HgZn2S3 (P21), (110) surface, 3.8 Å film by DFT (LDA) -> computed band gap 2.3 eV
D019 MoIr3, Au_{Ir}, substituted fraction x = 1/18 by DFT-PBEsol -> substitution energy 1.7 eV
trigonal MgZnMo2N4 (P-3m1, no. 164), V_{Mo}^{0}, 32-atom supercell by DFT-PBEsol (remark: doubtful: the moment doesn't fit the electron count, so bands are partly filled on this k-mesh) -> net spin moment of the cell 0.676 μB, largest spin moment on one atom 0.095 μB
chalcostibite CuSbS2 (Pnma, no. 62), C_{S} (3-fold site), substituted fraction x = 1/16 by DFT (LDA) -> computed widest gap near the Fermi level 0.522 eV, computed gap between filled and empty levels 0.000 eV [lab value: CuSbS2 (Pnma): optical gap = 1.5 eV (surface oxidised to antimony oxide, optical measurements)]
hexagonal Y3Pd2Ga3Ge (P-62m, no. 189), (10-10) facet, 12.7 Å thick by PET-OMat-S (machine-learned potential) -> surface energy 1.1 J/m2
monoclinic HfTiN (C2/m, no. 12), Hf_{i}^{0}, vs. pure elements, 36 atoms/cell by DFT-r2SCAN (remark: doubtful: the cell, or its vacuum, may be too small for this result) -> formation energy 8.5 eV
tetragonal Pd7CuP2 (I4/mmm, no. 139) by r2SCAN+SOC -> computed band gap 0.0 eV
hexagonal Ni2Si (P-62m, no. 189) by PBEsol+DMFT -> largest lasting moment of a d shell in the paramagnet 0.043 μB, largest instantaneous moment of a d shell 0.976 μB
AsP3 (Cm), sheet, 2 layers by HSE06+D3(BJ) (remark: doubtful) -> electron affinity 4.5 eV
Mg2Ga2S5 (C2/m) by revTPSS -> computed band gap 1.6 eV
cubic MgCo (Fd-3m, no. 227), N_{i}^{0}, 24-atom supercell by DFT (LDA) -> density of states within about 0.4 eV of the Fermi level 1.042 states/eV per atom, spin polarisation near the Fermi level -46.25 %, largest spin moment on one atom 1.390 μB
triclinic Ge2SbS3 (P-1, no. 2), V_{Sb}^{0}, 36-atom supercell by DFT-HSE06 -> density of states within about 0.4 eV of the Fermi level 0.167 states/eV per atom
tetragonal Ta2MoGa2 (P4/mbm, no. 127), (100) facet, 13.4 Å thick by DFT-r2SCAN -> mean distance to the nearest neighbour 2.571 Å, distance between the film's outermost nuclei 12.51 Å, shortest distance between two atoms 2.449 Å
akimotoite (MgSiO3) (R-3), W substituting for Mg, 1 in 14 by r2SCAN+rVV10 -> net spin moment of the cell 2 μB, largest spin moment on one atom 1.090 μB
Mg3Pd4Al2 (P-3m1) by DFT-r2SCAN -> density of states within about 0.4 eV of the Fermi level 0.357 states/eV per atom
tetragonal VCr8 (I4/mmm, no. 139), (110) facet, 12.0 Å thick by DFT-PBEsol -> density of states within about 0.2 eV of the Fermi level 0.782 states/eV per atom
orthorhombic MgCr2O4 (Cmcm, no. 63), V_{O}^{0} (next to 3 Cr and 2 Mg), 42-atom supercell by DFT (LDA) (remark: not the ground state) -> net spin moment of the cell 35.97 μB, largest spin moment on one atom 3.005 μB
Na2LiCoH6, film, in (110) orientation,, roughly 7 Å in thickness, outermost H sites occupied by Cl by mTASK (remark: doubtful: the cell's symmetry or starting geometry may have kept it from a lower structure) -> density of states within about 0.2 eV of the Fermi level 0.199 states/eV per atom
chalcopyrite CuGaSe2 (I-42d), Ta substituting for Ga, 1 in 10 by DFT-HSE06 -> computed gap between filled and empty levels 0.645 eV, net spin moment of the cell 2 μB, largest spin moment on one atom 1.165 μB
hexagonal UPtGa (P-62m, no. 189) by PET-OMat-S (machine-learned potential) -> volume 20 Å³/atom
gamma-Ge3N4 (Fd-3m), W substituting for Ge (6-fold site), 1 in 24 by LMBJ -> computed widest gap near the Fermi level 1.688 eV, computed gap between filled and empty levels 0.000 eV
trigonal BaSr2Al2SnO9 (P-3m1, no. 164) by vdW-DF -> density of states within about 0.4 eV of the Fermi level 0.665 states/eV per atom
stannite Cu2CdSnS4 (I-42m, no. 121), Ge_{Cd}, substituted fraction x = 1/4 by PET-OMat-S (machine-learned potential) -> substitution energy 1.4 eV
monoclinic Al3B2As5 (Cm, no. 8), Ge_{As} (next to 2 Al and 2 B), substituted fraction x = 1/25 by rSCAN -> computed widest gap near the Fermi level 0.976 eV, computed gap between filled and empty levels 0.000 eV